1. Mg<sub>2</sub>CdTe<sub>3</sub> in Cc, monoclinic, missing Mg atom, lattice site 4a (0 0.08 0), growth environment most favourable for its incorporation: r²SCAN+rVV10 with HSE06 band edges (remark: further charges may be stable) E<sub>form</sub> (E<sub>F</sub> at midgap) 1.38 eV
2. Zn3GaAlSe6 in R3, F on Se's site, site 3a at 0 0 0.63, in the growth that favours it most: r²SCAN with HSE06 band edges (remark: further charges may be stable) E<sub>form</sub> (E<sub>F</sub> at midgap) 1.82 eV